DFT results

Mo1 N2 [No. 187] / PET-MAD-S 1.6 (machine-learned potential) (remark: without LO-TO splitting) / highest zone-center phonon frequency: 1097 cm⁻¹
stannite CuZn2InS4 [I-42m], +1.6% uniaxial strain along [110] / DFT-PBEsol (remark: without LO-TO splitting) / highest zone-center phonon frequency: 331 cm⁻¹
Al1 P1 [No. 136], (100) in-plane biaxial strain of +1.5% / DFT-r2SCAN (remark: without LO-TO splitting) / highest zone-center phonon frequency: 454 cm⁻¹
In4PAsSb2 [Pmm2], +1% biaxial strain in the (001) plane / PET-OMat-S+D3(BJ) (machine-learned potential) (remark: without LO-TO splitting) / highest zone-center phonon frequency: 274 cm⁻¹
Pt3 S8 [No. 148] / SevenNet-0 (machine-learned potential) (remark: doubtful: it relaxed to a cell whose proportions differ from the given one's by over 8%; without LO-TO splitting) / highest zone-center phonon frequency: 340 cm⁻¹
As1 Se1 Zr1 [No. 71] / DFT-HSE06 (remark: without LO-TO splitting) / highest zone-center phonon frequency: 268 cm⁻¹
FeNi4 [Immm] / DFT-PBEsol (remark: without LO-TO splitting) / highest zone-center phonon frequency: 281 cm⁻¹
Mg3ZnSe4 [I-42m] / DFT-PBEsol (remark: without LO-TO splitting) / highest zone-center phonon frequency: 303 cm⁻¹
Al3 Mg1 Zn2 [No. 65], cell parameters taken from MgZn2Ga3 / DFT-PBEsol (remark: without LO-TO splitting) / highest zone-center phonon frequency: 308 cm⁻¹
Au5 Mn1 [No. 65] / DFT-r2SCAN (remark: without LO-TO splitting) / highest zone-center phonon frequency: 164 cm⁻¹
Pb1 Se4 Zn3 [No. 215], cell parameters taken from PbZn3S4 / MACE-MPA-0 (machine-learned potential) (remark: without LO-TO splitting) / highest zone-center phonon frequency: 246 cm⁻¹
Mo5 Ta1 [No. 65] / PET-OMAD-S (machine-learned potential) (remark: without LO-TO splitting) / highest zone-center phonon frequency: 256 cm⁻¹
C1 Mg1 Ni1 Rh2 [No. 123] / MACE-MPA-0 (machine-learned potential) (remark: without LO-TO splitting) / highest zone-center phonon frequency: 427 cm⁻¹
CaPtSiGe2 [I4mm], -1.2% biaxial strain in the (110) plane / DFT-r2SCAN (remark: without LO-TO splitting) / highest zone-center phonon frequency: 380 cm⁻¹
B1 Cu1 Hg1 Se4 Zn1 [No. 82], cell parameters taken from CuZnHgBS4 / DFT-r2SCAN (remark: without LO-TO splitting) / highest zone-center phonon frequency: 702 cm⁻¹
Au1 C4 K3 N4 [No. 161] / DFT-r2SCAN (remark: without LO-TO splitting) / highest zone-center phonon frequency: 2144 cm⁻¹
Al2 As1 Bi4 Ga3 [No. 44] / DFT-PBEsol (remark: without LO-TO splitting) / highest zone-center phonon frequency: 308 cm⁻¹
Ge1 In2 O6 Zn1 [No. 164] / BEEF-vdW (remark: without LO-TO splitting) / highest zone-center phonon frequency: 633 cm⁻¹
Cu1 F1 Se1 Sr1 [No. 129], -2% [110] uniaxial strain / DFT-PBEsol (remark: without LO-TO splitting) / highest zone-center phonon frequency: 315 cm⁻¹
Cd3 Te4 Zn1 [No. 38], -1.5% [100] uniaxial strain / bond-order (force field) (remark: without LO-TO splitting) / highest zone-center phonon frequency: 225 cm⁻¹
Ge1 Pd1 [No. 198], 10 GPa / DFT-PBEsol (remark: without LO-TO splitting) / highest zone-center phonon frequency: 214 cm⁻¹
Al1 O4 V1 [No. 216] / DFT (LDA) (remark: without LO-TO splitting) / highest zone-center phonon frequency: 1044 cm⁻¹
Nb1 P2 Si2 Ta1 [No. 99] / DFT-PBEsol (remark: without LO-TO splitting) / highest zone-center phonon frequency: 474 cm⁻¹
H2 O6 Sb2 Zr1 [No. 164] / DFT (LDA) (remark: doubtful: it relaxed to a cell whose proportions differ from the given one's by over 8%; without LO-TO splitting) / highest zone-center phonon frequency: 2003 cm⁻¹
Al3 Ba1 Mg1 [No. 119] / DFT-PBEsol (remark: without LO-TO splitting) / highest zone-center phonon frequency: 322 cm⁻¹
NbSnS2Se2 [P-3m1], +2.4% biaxial strain in the (0001) plane / r2SCAN+D3(BJ) (remark: without LO-TO splitting) / highest zone-center phonon frequency: 349 cm⁻¹
RhPt2Zn [P4/mmm] / DFT-HSE06 (remark: without LO-TO splitting) / highest zone-center phonon frequency: 220 cm⁻¹
Bi3InS6 [R3m], +4.5% biaxial strain in the (0001) plane / r2SCAN+D3(BJ) (remark: without LO-TO splitting) / highest zone-center phonon frequency: 248 cm⁻¹
Ru1 Ta5 [No. 12], -1.5% [010] uniaxial strain / DFT-PBEsol (remark: without LO-TO splitting) / highest zone-center phonon frequency: 204 cm⁻¹
O8 Pb1 Sr1 V2 [No. 147] / DFT-r2SCAN (remark: without LO-TO splitting) / highest zone-center phonon frequency: 977 cm⁻¹
Br2 H1 Y1 [No. 194], under biaxial strain of +2.4% in the (0001) plane, other dimensions fixed / HSE06+D3 (remark: without LO-TO splitting) / highest zone-center phonon frequency: 1026 cm⁻¹
Cd1 Hg1 Se1 Te3 Zn2 [No. 8], (001) in-plane biaxial strain of +1% / DFT-r2SCAN (remark: without LO-TO splitting) / highest zone-center phonon frequency: 179 cm⁻¹